DFT results

Compound & Space group & Theory & Remark & Result \\
\hline
RbTlCeCl$_6$ & P-31c, trigonal & r2SCAN+rVV10 & - & mean net atomic charge of Rb from Bader analysis 0.88 e; mean net atomic charge of Tl from Bader analysis 0.80 e; mean net atomic charge of Ce from Bader analysis 2.21 e; mean net atomic charge of Cl from Bader analysis -0.65 e \\
WMoTeS$_3$ & P3m1, trigonal & r2SCAN+rVV10 & - & optical absorption per unit volume of a small spherical particle in water between 400 and 700 nm 5.2 μm²/μm³; optical absorption per unit volume of a small spherical particle in water between 700 and 1350 nm 1.2 μm²/μm³ \\
Y$_2$RhAl$_8$ & P4/mmm, tetragonal & DFT-r2SCAN & - & absorptive part ε$_2$ of the interband dielectric function averaged from 800 to 2500 nm 25 \\
Cs2Sn(IO3)6 & R-3 & DFT-r2SCAN & - & V$_{zz}$ at the I nucleus -56.5 ×10²¹ V/m²; η of the EFG at I 0.40; absolute value of the nuclear quadrupole coupling constant of iodine 940 MHz; maximum iodine nuclear quadrupole resonance (NQR) frequency 274 MHz \\
YIr2Al10 & Cmcm & DFT-r2SCAN & - & mean atomic volume 16.0 A^3/atom \\
Ba2PdZn3Ga4 & P-4m2 & DFT-r2SCAN & - & mean atomic volume 21.9 A^3/atom \\
ZrRhPt & P6$_3$/mmc, hexagonal & DFT-r2SCAN & metallic, and in good metals electrons carry most of the heat & carrier thermal conductivity at 300 K according to the Wiedemann–Franz law 19 W/m-K; bulk/shear modulus ratio 4.50; v$_l$ 4.57 km s⁻¹; transverse sound velocity 1.89 km s⁻¹; average acoustic velocity 2.14 km s⁻¹; Debye characteristic temperature 250 K; minimum lattice thermal conductivity 0.72 W/m-K \\
Na$_2$ReF$_6$ & P4$_2$/mnm, tetragonal & r2SCAN shifted to the HSE06 gap & - & direct absorption onset at α = 1 μm⁻¹ 6.00 eV; calculated optical absorption onset relative to E$_g$ 1.95 eV; direct absorption onset at α = 10 μm⁻¹ 8.16 eV; absorption coefficient at 589 nm from direct transitions 0.00 per μm; ideal PCE at 0.5 μm absorber thickness (direct transitions only) 0.0 % \\
Rb$_2$K$_3$TeO$_6$ & C2/m, monoclinic & DFT-r2SCAN & - & n(Rb 4p) per atom summed over filled states 5.9; occupied Rb 4p band center relative to the Fermi level -9.73 eV; n(K 3p) per atom summed over filled states 6.0; occupied K 3p band center relative to the Fermi level -12.80 eV; n(Te 5s) per atom summed over filled states 0.7; occupied Te 5s band center relative to the Fermi level -8.42 eV \\
La2Pt4Sn3Ge & P-4m2 & DFT-r2SCAN & - & average Bader volume per La atom 22.6 Å³; average Bader volume per Pt atom 24.9 Å³; average Bader volume per Sn atom 19.3 Å³; average Bader volume per Ge atom 17.5 Å³ \\
Pt$_5$In$_2$S$_6$ & P2$_1$/c, monoclinic & r2SCAN shifted to the HSE06 gap & - & RI (long-wavelength limit) 4.05; electronic contribution to the dielectric constant 16.4; index of refraction n for 589 nm light 3.93; long-wavelength birefringence 0.287; birefringence (λ = 589 nm) 0.573; direct absorption onset at α = 1 μm⁻¹ 0.79 eV \\
C$_8$H$_{20}$N$_{10}$Ni & P2$_1$/c, monoclinic & r2SCAN+rVV10 & - & n(H 1s) per atom summed over filled states 0.6; mean energy of the filled hydrogen 1s states measured from the valence band edge -7.17 eV \\
NiPtP & Pmn2$_1$, orthorhombic & DFT-r2SCAN & - & interband contribution to ε$_2$ at 3 eV 15; interband contribution to ε$_2$ at 5 eV 7.9 \\
Zn2NF & I-42d & DFT-r2SCAN & - & incompressibility 94 GPa \\
Tl$_4$Nb$_2$S$_{11}$ & P-1, triclinic & r2SCAN+rVV10 shifted to the HSE06 gap & - & RI (long-wavelength limit) 2.78; electronic contribution to the dielectric constant 7.72; index of refraction n for 589 nm light 3.35; long-wavelength birefringence 0.052; birefringence (λ = 589 nm) 0.339; direct absorption onset at α = 1 μm⁻¹ 1.91 eV \\
C$_6$H$_4$O$_2$NI & P2$_1$, monoclinic & r2SCAN+rVV10 & - & hole eff. mass (b direction) 1.9 m₀; hole effective mass along the a axis 6.2 m₀ \\